transition-state theory on rev-vdW-DF2//r²SCAN+rVV10 (no better than guessing on published processes) predicts that the initial uptake of MoCl5 after the inhibitor 1-hexyne (100 Pa; a layer with a one-molecule gap in each cell wherever it stays) on clean Mo(110) vs. amorphous SiO2 with 4.1 OH/nm² (under 10 Pa of precursor) (remark: this method missed its lab check on sticking probabilities; first steps on ideal surfaces, not a film's selectivity; one patch of a glass that a learned potential made; the limits are for a further step that takes 1 s or no time; the slab has a lower form; this approach missed its lab check on selectivity; uptake on Mo(110) is rough; uptake on SiO2 may be too low) has a lower estimate of log10 of the relative uptake rate, Mo(110) vs. SiO2, at T = 550 °C of -4.4 and an upper estimate of log10 of the uptake rate on Mo(110) relative to SiO2 at 550 °C of -1.5.